Simulation summary

Q: What does r2SCAN+rVV10 give for HgGeTe (11-20) (P3m1, #156)?
A: The work function is 4.5 eV.

Task: estimate the PBEsol result for Ca3GaO (211) (Pm-3m, #221).
Answer: work function 2.8 eV

Task: estimate the r2SCAN result for KNiCr4S8 (20-1) (C2/m, #12).
Answer: work function 4.0 eV

Task: estimate the r2SCAN+rVV10 result for KIr4Al3Sn (001) (P4/nmm, #129).
Answer: work function 2.0 eV

Q: What does r2SCAN give for the (102) surface of Mn5GeB2 (I4/mcm)?
A: The work function is 4.3 eV.

Task: estimate the r2SCAN result for ScGa2Al (110) (P4/mmm, #123).
Answer: work function 4.1 eV

Task: estimate the r2SCAN+D4 result for Hf3SeS (001) (P4/nmm, #129).
Answer: work function 3.9 eV

Q: What does r2SCAN give for SmPd2Pb (10-10) (P63/mmc, #194)?
A: The work function is 3.9 eV.

Q: What does r2SCAN give for Ta4PtZn2 (111) (Cmmm, #65)?
A: The work function is 4.1 eV.

Q: What does r2SCAN give for Re3Ir (10-10) (P63/mmc, #194)?
A: The work function is 4.9 eV.

Q: What does r2SCAN give for WPt3 (10-1) (C2/m, #12)?
A: The work function is 5.2 eV.

Task: estimate the r2SCAN result for ThAuH (011) (Cmcm, #63).
Answer: work function 3.1 eV

Q: What does r2SCAN give for the (10-14) surface of Nb5WOs2 (P3121)?
A: The work function is 4.0 eV.

Q: What does r2SCAN give for TaTc24Ge4 (310) (I-43m, #217)?
A: The work function is 4.5 eV.

Task: estimate the r2SCAN result for the (110) surface of AcRhSi3 (Cmcm).
Answer: work function 3.7 eV

Q: What does r2SCAN give for La2Ru5Ga2 (0001) (R-3m, #166)?
A: The work function is 2.5 eV.